DFT results

TeSe3 (Fmmm)
functional: MACE-MPA-0 (machine-learned potential)
energy relative to the ordered Cmmm structure: 12.95 meV atom⁻¹

VW (R3̄m)
functional: MACE-MPA-0 (machine-learned potential)
energy relative to the ordered Cmmm structure: 2.723 meV atom⁻¹

YScIn₂N₄ (P2/m)
functional: MACE-MPA-0 (machine-learned potential)
energy relative to the ordered Cmmm structure: 6.086 meV atom⁻¹

CuNi2O3 (I4/mmm)
functional: MACE-MPA-0 (machine-learned potential)
energy relative to the ordered Cmmm structure: 4.089 meV atom⁻¹

Y₃AlN₄ (I4/mmm), Immm-ordered, unlike-pair fraction 50%
functional: PW91
remark: doubtful: it includes the strain energy of another functional's geometry
energy relative to the ordered Cmmm structure: 7.708 meV atom⁻¹

Mg₄S₂SeTe (Imma), Imma-ordered, unlike-pair fraction 46%
functional: PBE
energy relative to the ordered Cmmm structure: -24.09 meV atom⁻¹

Nb₃HfO₈ (Imm2)
functional: PBE
remark: doubtful: it includes the strain energy of another functional's geometry
energy relative to the ordered Cmmm structure: -48.11 meV atom⁻¹

NbW (I4₁/amd)
functional: LDA
remark: doubtful: it includes the strain energy of another functional's geometry
energy relative to the ordered Cmmm structure: 0.104 meV atom⁻¹

B2 TaW
functional: PBEsol
remark: doubtful: it includes the strain energy of another functional's geometry
energy relative to the ordered Cmmm structure: -36.63 meV atom⁻¹

ReMoO6 (P2/m)
functional: PBE
remark: doubtful
energy relative to the ordered Cmmm structure: 1.657 meV atom⁻¹

LaSc₃N₄ (Cmmm), Imma-ordered, unlike-pair fraction 42%
functional: PBEsol
remark: doubtful: it includes the strain energy of another functional's geometry
energy relative to the ordered Cmmm structure: -0.001 meV atom⁻¹

HfTi₃O₈ (Imm2)
functional: PBE0
remark: doubtful: it includes the strain energy of another functional's geometry
energy relative to the ordered Cmmm structure: -0.636 meV atom⁻¹

HfTa (I4₁/amd)
functional: r2SCAN
remark: doubtful: it includes the strain energy of another functional's geometry
energy relative to the ordered Cmmm structure: 0.996 meV atom⁻¹